Calculated properties

## AgCdAl8 (P3m1, No. 156)
anisotropic Eliashberg theory in r²SCAN results
r2SCAN superconducting critical temperature from the anisotropic Eliashberg equations: 0.5 K

## Tb3As2S (Immm, No. 71)
anisotropic Eliashberg theory in r²SCAN results
r2SCAN superconducting critical temperature from the anisotropic Eliashberg equations: 0.0 K

## Zr4Ni4Pb3Bi (P-43m, No. 215)
anisotropic Eliashberg theory in r²SCAN results
r2SCAN superconducting critical temperature from the anisotropic Eliashberg equations: 0.0 K

## SrSn3 (P4mm)
anisotropic Eliashberg theory in r²SCAN results
r2SCAN superconducting critical temperature from the anisotropic Eliashberg equations: 2.4 K

## Hf3Mo2ReGe3 (Amm2, No. 38)
anisotropic Eliashberg theory in r²SCAN results
r2SCAN superconducting critical temperature from the anisotropic Eliashberg equations: 10.7 K

## rock-salt NbC (Fm-3m)
anisotropic Eliashberg theory in r²SCAN results
r2SCAN superconducting critical temperature from the anisotropic Eliashberg equations: 16.8 K
observed: superconducting temperature 10.3 K

## Nb6SnSb (Pm-3, No. 200)
anisotropic Eliashberg theory in r²SCAN results
r2SCAN superconducting critical temperature from the anisotropic Eliashberg equations: 19.7 K

## PdIn2Te3 (R-3m, No. 166)
anisotropic Eliashberg theory in r²SCAN results
r2SCAN superconducting critical temperature from the anisotropic Eliashberg equations: 4.9 K

## LaIrSi2P (I4mm, No. 107)
anisotropic Eliashberg theory in r²SCAN results
r2SCAN superconducting critical temperature from the anisotropic Eliashberg equations: 1.9 K

## PtGe2 (Fm-3m, No. 225)
anisotropic Eliashberg theory in r²SCAN results
r2SCAN superconducting critical temperature from the anisotropic Eliashberg equations: 2.4 K

## LuRh3B2 (P6/mmm)
anisotropic Eliashberg theory in r²SCAN results
r2SCAN superconducting critical temperature from the anisotropic Eliashberg equations: 7.2 K

## CuBe4 (P-3m1, No. 164)
anisotropic Eliashberg theory in r²SCAN results
r2SCAN superconducting critical temperature from the anisotropic Eliashberg equations: 0.5 K

## Ca3Hg2 (P4/mbm)
anisotropic Eliashberg theory in r²SCAN results
r2SCAN superconducting critical temperature from the anisotropic Eliashberg equations: 0.0 K

## MoH (P63/mmc)
anisotropic Eliashberg theory in r²SCAN results
r2SCAN superconducting critical temperature from the anisotropic Eliashberg equations: 3.3 K

## LiSr2RhH6 (Fm-3m, No. 225)
anisotropic Eliashberg theory in r²SCAN results
r2SCAN superconducting critical temperature from the anisotropic Eliashberg equations: 2.1 K

## La2PBr2 (P-3m1, No. 164)
anisotropic Eliashberg theory in r²SCAN results
r2SCAN superconducting critical temperature from the anisotropic Eliashberg equations: 0.0 K

## ScMoB4 (Immm)
anisotropic Eliashberg theory in r²SCAN results
r2SCAN superconducting critical temperature from the anisotropic Eliashberg equations: 2.3 K

## SrAuAl (Pnma)
anisotropic Eliashberg theory in r²SCAN results
r2SCAN superconducting critical temperature from the anisotropic Eliashberg equations: 0.0 K

## LiRh3H8 (Pm-3m, No. 221)
anisotropic Eliashberg theory in r²SCAN results
r2SCAN superconducting critical temperature from the anisotropic Eliashberg equations: 29.2 K

## Th2In (I4/mcm, No. 140)
anisotropic Eliashberg theory in r²SCAN results
r2SCAN superconducting critical temperature from the anisotropic Eliashberg equations: 0.3 K

## Ac3Rh2Au2 (Cmmm, No. 65)
anisotropic Eliashberg theory in r²SCAN results
r2SCAN superconducting critical temperature from the anisotropic Eliashberg equations: 1.6 K

## Sn6As2P3S (Cmmm, No. 65)
anisotropic Eliashberg theory in r²SCAN results
r2SCAN superconducting critical temperature from the anisotropic Eliashberg equations: 6.5 K

## Mg9AgSi5 (I-4, No. 82)
anisotropic Eliashberg theory in r²SCAN results
r2SCAN superconducting critical temperature from the anisotropic Eliashberg equations: 0.0 K

## Li3Sn (Fm-3m)
anisotropic Eliashberg theory in r²SCAN results
r2SCAN superconducting critical temperature from the anisotropic Eliashberg equations: 0.5 K

## ScBeSi2 (I4/mmm, No. 139)
anisotropic Eliashberg theory in r²SCAN results
r2SCAN superconducting critical temperature from the anisotropic Eliashberg equations: 1.6 K

## BaAu2Si2 (I4/mmm)
anisotropic Eliashberg theory in r²SCAN results
r2SCAN superconducting critical temperature from the anisotropic Eliashberg equations: 2.0 K

## PaPt5Si (P4/mmm, No. 123)
anisotropic Eliashberg theory in r²SCAN results
r2SCAN superconducting critical temperature from the anisotropic Eliashberg equations: 0.7 K

## ZrNiSb (Pnma, No. 62)
anisotropic Eliashberg theory in r²SCAN results
r2SCAN superconducting critical temperature from the anisotropic Eliashberg equations: 0.0 K

## beta-MoB2 (R-3m)
anisotropic Eliashberg theory in r²SCAN results
r2SCAN superconducting critical temperature from the anisotropic Eliashberg equations: 0.9 K

## L21 YPd2In
anisotropic Eliashberg theory in r²SCAN results
r2SCAN superconducting critical temperature from the anisotropic Eliashberg equations: 1.4 K

## LaRhH3 (Pm-3m)
anisotropic Eliashberg theory in r²SCAN results
r2SCAN superconducting critical temperature from the anisotropic Eliashberg equations: 3.0 K

## BaRu2P2 (I4/mmm, No. 139)
anisotropic Eliashberg theory in r²SCAN results
r2SCAN superconducting critical temperature from the anisotropic Eliashberg equations: 0.0 K